DFT results

At the r2SCAN+rVV10 level, an AgCrP2S6(100) slab (space group P2/c) (S termination above 2 S, from the bulk band edges) shows a CBM depth below vacuum of 4.66 eV.